Within r2SCAN ΔSCF on r2SCAN+rVV10 geometries, an N atom (in FN; bonded to F, and to O of the surface) of reacted NF3 (split into FN (on O) and 2 × F (on Zn)) on clean wurtzite ZnO(10-10) (at a coverage of 0.75/nm²) (remark: not checked against measurements; other products may be lower; functionals disagree widely) is found to have an initial-state part of the N 1s shift (relative to N bonded to 3 F in gaseous NF3) of -1.52 eV.

An N atom (in C6H18N3Sn; bonded to 2 C and Sn) of reacted Sn(NMe2)4 (split into C6H18N3Sn (on Al) and C2H6N (on Al)) on adsorbate-free Al (111) facet (at a coverage of 0.91/nm²) was studied in r2SCAN ΔSCF on r2SCAN+rVV10 geometries (remark: not checked against measurements; other products may be lower), where its initial-state part of the N 1s shift (relative to N bonded to 2 C and Sn in gaseous Sn(NMe2)4, after adding the adsorbate-free surface's work function) equals 0.31 eV.

An N atom (in C7H13N2Ti; bonded to 2 H and Ti; accepting an H bond from N, donating an H bond to N) of the adsorbed product of the step N-Ti(C5H5)(NMe2)2* + NH3 → N-Ti(C5H5)(NH2)(NMe2)* + HNMe2 (earlier: TiCp(NMe2)3 binds at N-H and loses NMe2 as HNMe2) on TiN(111) with a full NH adlayer extending the nitrogen sublattice (at a coverage of 1.08/nm²) was studied in r2SCAN ΔSCF on r2SCAN+rVV10 geometries (remark: not checked against measurements; an idealized termination; the product may have lower forms), where its initial-state part of the N 1s shift (relative to N bonded to 3 H in gaseous NH3, after adding the adsorbate-free surface's work function) equals -0.88 eV.

Within r2SCAN ΔSCF on r2SCAN+rVV10 geometries, an N atom (in C2H6NSb; bonded to 2 C and Sb) of the adsorbed product of the step O-H* + O-Sb(NMe2)2* → (O)2Sb(NMe2)* + HNMe2 (earlier: Sb(NMe2)3 binds at O-H and loses NMe2 as HNMe2) on OH-terminated amorphous SiO₂ (4.1 OH nm⁻²) (at a coverage of 0.69/nm²) (remark: not checked against measurements; one small patch, and a learned potential made the glass; the surface is metastable, as it has a lower form; the product may have lower forms) is found to have an initial-state part of the N 1s shift (relative to N bonded to 2 C and Sb in gaseous Sb(NMe2)3) of 0.99 eV.

Within r2SCAN ΔSCF on r2SCAN+rVV10 geometries, an N atom (bonded to 2 C and Si, and to Ta of the surface; one of 2 alike) of intact adsorbed SiH(NMe2)3 on bare cubic TaN(100), distorted (coverage 0.65 per nm²) (remark: its lab check passed, but had no case like this; the thin slab distorts; the surface is metastable, as it has a lower form; the slab is probably too thin, so it may be 0.4 eV off) is found to have an initial-state part of the N 1s shift (relative to the substrate's own line) of -0.21 eV.

Within PBEsol ΔSCF on HSE06 geometries, an N atom (bonded to 1 Al at 1.90 Å and 3 Ga at 1.95 to 1.96 Å; 3.2 Å from the defect's centre; 1.0 Å into the Al0.25Ga0.75N from the interface at the Ga face (0001) of GaN) at an N vacancy (charge 0; spin moment 1 μB; 1.0 Å into the Al0.25Ga0.75N from the interface at the Ga face (0001) of GaN) in a stack of pseudomorphic Al0.25Ga0.75N on GaN(0001) (remark: atoms' shifts narrowly missed their lab check; one small model of the interface; the alloy is an ordered stand-in) is found to have an initial-state part of the N 1s shift (relative to the same atom without the defect) of 0.01 eV and a final-state (screening) part of the N 1s shift (relative to the same atom without the defect) of -0.16 eV.